According to LAK, Ge1 K2 O4 Pb1 (space group No. 5) has a volume per atom of 17.9 Å³ per atom.